* wet-chemical scission of the organosilicate low-k model compound Si(CH3)3–OSiH3 at its Si–O bond by HF combined with HCl in aqueous medium, 3 more waters included explicitly, 1 mol dm⁻³ etchant with its components already associated, proceeds directly with no adduct: ωB97M-V/C-PCM//B3LYP-D4 (remark: this method missed its lab check) ΔG of the reactant complex vs. separated reactants (25 °C) 31.8 kJ mol⁻¹, free energy of activation for Si–F bond formation with Si–O bond cleavage and 3 hydrogen transfers at 25 °C, measured from the isolated reactants 80.8 kJ mol⁻¹, ΔG of the product complex vs. separated reactants (25 °C) 14.6 kJ mol⁻¹
* aqueous oxidation of the Si-H bond of Si(SiH3)(NH2)(OH)-H (a cluster model of silicon with nitrogen) by H2O2, 3 extra explicit H2O, [etchant] = 1 M, multistep oxidation pathway: DLPNO-CCSD(T)/CBS//B3LYP-D4 plus ωB97M-V/SMD solvation (remark: this method missed its lab check) ΔG of the reactant complex vs. separated reactants (25 °C) 36.1 kJ mol⁻¹, free energy of TS1 (Si–O formation with H transfer) relative to the isolated reactants at 25 °C 70.6 kJ mol⁻¹, G_rel of the 1st intermediate (adduct, T = 25 °C, referenced to separated reactants) 65.4 kJ mol⁻¹, relative Gibbs energy of TS2 (3 H transfers, 25 °C, separated reactants = 0) 76.5 kJ mol⁻¹, second-intermediate free energy referenced to the free reactants (adduct, 25 °C) -9.3 kJ mol⁻¹, Gibbs energy of the third transition state relative to the separated reactants (H-O forms, Si-H breaks, O-O breaks and 2 H transfers, 25 °C) 61.5 kJ/mol
* breaking of the B–F bond in aqueous [B(OH)3-F]⁻ by the OH⁻ ion, explicit solvation by 3 extra waters, 1 molar etchant, dissociative channel: ωB97M-V/C-PCM//B3LYP-D4 (remark: this method missed its lab check; continuum solvation is poor at so high a charge) ΔG of the reactant complex vs. separated reactants (25 °C) 31.2 kJ mol⁻¹, Gibbs energy of the first transition state relative to the separated reactants (B-F breaks, 25 °C) 50.1 kJ/mol, intermediate-state free energy ΔG measured from the separate reactants at 25 °C (bond ruptured, nothing bound in its place) 12.0 kJ mol⁻¹, relative Gibbs energy of TS2 (B-O formation and H transfer, 25 °C, separated reactants = 0) 51.9 kJ mol⁻¹, ΔG of the product complex vs. separated reactants (25 °C) -2.3 kJ mol⁻¹
* H3PO4-promoted Si–N hydrolysis of the silicon nitride model cluster SiH(OH)2-NHSiH3 in water, with 3 extra explicit water molecules and 1 M etchant, via an associative route: ωB97M-V/SMD//B3LYP-D4 (remark: this method missed its lab check) ΔG of the reactant complex vs. separated reactants (25 °C) 17.9 kJ mol⁻¹, ΔG of TS1 for Si-O bond formation at 25 °C with respect to the separate reactants 46.2 kJ mol⁻¹, G_rel of the 1st intermediate (adduct, T = 25 °C, referenced to separated reactants) 25.6 kJ mol⁻¹, second-intermediate free energy referenced to the free reactants (adduct, 25 °C) 15.3 kJ mol⁻¹, relative Gibbs energy of TS3 (Si-N scission, 25 °C, separated reactants = 0) 17.1 kJ mol⁻¹, ΔG of the product complex vs. separated reactants (25 °C) -30.5 kJ mol⁻¹
* Sn-N bond breaking at the oxidized surface of tin nitride (modeled by the cluster Sn(OH)3-NHSn(OH)3) by an aqueous F⁻ etchant, 3 additional explicit water molecules, 1 M etchant, pathway in which the metal first binds the incoming group: ωB97M-V/C-PCM//B3LYP-D4 (remark: this method missed its lab check; includes the metal's uptake of water; the metal may hold too few waters; forms with a further bridge, which can be much lower, were left out) ΔG of the reactant complex vs. separated reactants (25 °C) -104.4 kJ mol⁻¹, ΔG of TS1 for Sn-F bond formation at 25 °C with respect to the separate reactants -90.2 kJ mol⁻¹, ΔG of the intermediate vs. separated reactants (bond intact, new ligand other than H2O on the metal, 25 °C) -143.8 kJ mol⁻¹, G_rel(TS2) at 25 °C (Sn–N bond rupture, isolated reactants = 0) -75.5 kJ mol⁻¹, ΔG of the product complex vs. separated reactants (25 °C) -139.6 kJ mol⁻¹
* aqueous cleavage of the Si-Si bond of SiH3-SiH3 (a cluster model of silicon) by water (helped by F⁻), direct mechanism with no adduct intermediate, 3 additional explicit waters, etchant concentration 1 mol/L: PBE0-D3(BJ)/SMD//B3LYP-D4 (remark: this method missed its lab check) ΔG of the reactant complex vs. separated reactants (25 °C) 31.2 kJ mol⁻¹, Gibbs free energy change from the separated reactants to the bond-cleaved intermediate bearing a new group on the central atom at 25 °C 86.2 kJ mol⁻¹, relative Gibbs energy of TS2 (3 H transfers, 25 °C, separated reactants = 0) 87.3 kJ mol⁻¹, ΔG of the product complex vs. separated reactants (25 °C) -35.7 kJ mol⁻¹
* Si-H bond oxidation by Br2 in aqueous solution (Si cluster model SiH(SiH3)2-H), single-step oxidation in 1 M etchant, 3 extra water molecules treated explicitly: LC-ωPBE-D3(BJ)/SMD//B3LYP-D4 (remark: this method missed its lab check) ΔG of the reactant complex vs. separated reactants (25 °C) 24.0 kJ mol⁻¹, ΔG of the product complex vs. separated reactants (25 °C) -227.7 kJ mol⁻¹
* aqueous cleavage of the In-O bond of In(OH)2(H2O)-OGa(OH)2(H2O) (a cluster model of an oxide of In, Ga, Zn or Sn, such as IGZO or ITO) by HF2⁻, 3 additional explicit water molecules, 1 M etchant, pathway in which the metal first binds the incoming group: r²SCAN-D4/SMD//B3LYP-D4 (remark: this method missed its lab check; includes the metal's uptake of water; the metal may hold too few waters; forms with a further bridge, which can be much lower, were left out) ΔG of the reactant complex vs. separated reactants (25 °C) -67.8 kJ mol⁻¹, free energy of activation for step 1 (In-O bond rupture with In-F bond formation) relative to the separate reactants at 25 °C -40.9 kJ mol⁻¹, Gibbs free energy at 25 °C of intermediate Int1 (after the metal binds a new ligand other than water, before bond cleavage) referenced to the infinitely separated reactants -82.8 kJ mol⁻¹, ΔG_TS2 relative to the free reactants (In-F bond forming, T = 25 °C) -48.8 kJ mol⁻¹, ΔG(IM2) relative to isolated reactants (bond unbroken, new metal-bound group other than H₂O, T = 25 °C) -87.6 kJ mol⁻¹, relative Gibbs energy of TS3 (In-O scission, 25 °C, separated reactants = 0) -47.5 kJ mol⁻¹